DFT results

formula  system  functional  remark  electric quadrupole coupling constant C_Q of the O-17 nucleus [MHz]  EFG asymmetry parameter η
amorphous phase of InGaZnO4 (270 K/ps quench)  O atom (bonded to 2 In and 2 Zn; 2.69 Å from the defect) at an O vacancy holding two H (charge 0; as two H on metals; the missing O was bonded to 2 Ga and 1 Zn; nearest metals Zn at 1.8 Å, Ga at 2.0 Å, Ga at 2.2 Å, In at 3.6 Å and Zn at 3.7 Å)  r²SCAN  such values missed their lab check; a learned potential made the glass; includes a lasting rearrangement of the glass  1.23  0.07